Calculated properties

LDA gives SiCl4 (space group I-43m) an elastic tensor component C11 of 6.79 GPa, an elastic tensor component C12 of 8.03 GPa and an elastic tensor component C44 of 7.48 GPa.
LDA gives CoMoIrRh (space group Pmmm) an E_f of -0.2 eV atom⁻¹.
r2SCAN predicts that TiTaGe (space group P4/nmm) has an E_f of -0.5 eV atom⁻¹.
HSE06+D3 predicts that Sn2As2Se5 (space group P-3m1) (+4.5% shear strain between [1-100] and [0001]) has an average nearest-neighbor distance of 2.716 Å, a distance from tin to the closest atom in its first coordination shell of 2.897 Å and a maximum distance from Sn to its first-shell neighbors of 2.959 Å.
HSE06 gives CsY2Br7 (space group Cmmm) a theoretical density of 3.958 g cm⁻³, an average nearest-neighbor distance of 2.953 Å, an a of 8.951 Å, a unit-cell parameter b of 14.57 Å, a c-axis lattice parameter of 5.599 Å and a mean distance between the Br site and its first-shell neighbors of 3.114 Å.
r2SCAN predicts that Ta5VPtSb (space group Pmm2) has a V/N of 17 Å^3/atom.
LDA predicts that Mo2IrO6 (space group P-3m1) (at 7.5 GPa) (remark: not the ground state) has a calculated Eg of 0.0 eV.
r2SCAN predicts that HfSn4S8Se2 (space group P3m1) has a calculated minimum vertical band gap of 1.525 eV.
mBEEF gives Li2SnGeSe4 (space group I-42m) (remark: doubtful: it relaxed to a cell whose proportions differ from the given one's by over 8%) a hole effective mass (harmonic mean over directions) of 0.365 m_0.
optPBE-vdW predicts that Mo2NbW5 (space group Cmmm) has a V/N of 16 Å^3/atom.
SevenNet-l3i5 (machine-learned potential) gives Pb2ZrSnO6 (space group P4/mmm) (remark: without LO-TO splitting) a highest phonon wavenumber at q = 0 (without LO–TO splitting) of 712 cm^-1.
PBEsol gives HfSiO4 (space group I4_1/amd) (+1% uniaxial strain along [001]) (remark: doubtful: two programs disagree under PBEsol) a hole effective mass (harmonic mean over directions) of 2.275 m_0.
HSE06 predicts that In2C3P6 (space group Cmmm) has a calculated Eg of 0.0 eV.
WC predicts that LiBi4Nb3O14 (space group C2/c) (remark: doubtful: it includes the strain energy of another functional's geometry) has an E_f of -2.1 eV atom⁻¹.
r2SCAN gives Cr3Co (space group Pm-3n) (-0.8% uniaxial strain along [001]) a DOS near EF (about ±0.2 eV) of 0.821 states/eV per atom, a spin polarisation of the electronic states near the Fermi level of 6.33 % and a maximum spin magnetic moment on a single atom of 1.461 μ_B.
rVV10 gives ZrVS2Se2 (space group P-6m2) an E_f of -0.9 eV atom⁻¹.